Calculations on a Nb substitutional on Mg (Nb_{Mg}) in spinel Mg2VO4 (1 in every 8 substituted) with mBEEF (remark: doubtful: it includes the strain energy of another functional's geometry) yield a ΔE_sub of 1.05 eV.